{"compound": "Al diffusion along the Σ13 symmetric tilt grain boundary of bcc Mo with boundary plane (431) and tilt axis [-111]", "method": "RPBE", "remark": "the same calculation in r2SCAN missed its lab check", "energy of the segregated solute minus that at its most stable site in bulk Mo [eV]": -0.11}